Computed values

formula, symmetry, functional, CIE L*, CIELAB a*, "CIELAB b* (+ yellow, − blue)", CIELAB chroma C*
P2S3Sc6Se, #12, DFT (r2SCAN), 47, 6, -13, 14